{"formula": "hafnon (hafnium silicate)", "case": "(La_Hf + P_Si) complex, charge 0, atom: O with 1 P at 1.53 Å, 1 Hf at 2.24 Å and 1 La at 2.51 Å, 1.5 Å from the defect", "xc": "PBEsol ΔSCF on r2SCAN geometries", "remark": "such values missed their lab check", "O 1s BE shift vs. pristine crystal [eV]": 0.81}
{"formula": "reaction Rh(MeCp)(chd)* → Rh(cyclo[C(CH2)CHCHCHCH])(chd)* + H* on Rh(211)", "case": "chd: 1,3-cyclohexadiene", "xc": "RPBE//rev-vdW-DF2", "remark": "an adsorbate's ring lies on the surface, and has nearly left its metal", "forward barrier Ea,fwd, referenced to the adsorbed reactant [eV]": 0.59}
{"formula": "gas-phase oxidative addition Ru(Me-amd)2(CO) + CH3CH2I → Ru(Me-amd)2(C2H5)I(CO)", "case": "Me-amd: N,N'-dimethylacetamidinate", "xc": "ωB97X-D3(BJ)", "remark": "the path may end in a higher isomer of the product", "charge on the ruthenium centre in the product by Hirshfeld partitioning [e]": 0.47}
{"formula": "beta-Ga2O3", "sg": "C2/m", "case": "Ca on Ga's site next to Hf on Ga's site, charge +1, spin 1/2, on the Ga site with 6 O at a mean 2.00 Å and the Ga site with 6 O at a mean 2.00 Å, about C1 symmetry, nucleus: Ca with 6 O at 2.15 to 2.31 Å, part of the defect, 2.29 Å from the atom with the most spin", "xc": "DD-PBE0 on HSE06 geometries", "remark": "the isotropic part lacks core polarization", "isotropic ⁴³Ca hyperfine coupling a [MHz]": 2.29, "anisotropic ⁴³Ca hyperfine constant b (A∥ = a + 2b) [MHz]": -0.44}